sodium manganese dioxide (P2/c), -1.6% (010) biaxial strain
functional: PBEsol
largest Na–ligand distance in the first coordination shell: 2.370 angstrom
strain along the (010) plane normal: 0.938 %